Simulation summary

Formula, Symmetry, Case, Method, Remark, log₁₀ solubility of H (H/host atomic ratio) at 100 °C, log₁₀ solubility of H (H/host atomic ratio) at 400 °C, log₁₀ solubility of H (H/host atomic ratio) at 800 °C
Ta₅N₆, P6₃/mcm, "H at an interstitial site, P_H₂ = 1 bar, solid solution only, compounds not considered", RPBE on rescaled r²SCAN geometries, "not checked against measurements; the real crystal is probably full of vacancies, unlike this ideal one", -17.4, -11.4, -8.6